At the r2SCAN + one-dimensional multiphonon theory with HSE06 coupling level, Pt on Si's site next to interstitial C in diamond cubic Si [Fd-3m] (net spin 1 μB at charge +1 and 0 μB at charge 0, in a metastable form at charge 0) (remark: the same atoms are lower as another defect; a lower electronic state was found; other routes probably dominate; such values missed their lab check badly, and real capture can be far faster) shows a hole-capture cross section of the 0 charge state at 300 K, direct multiphonon process of 1.7e-17 cm².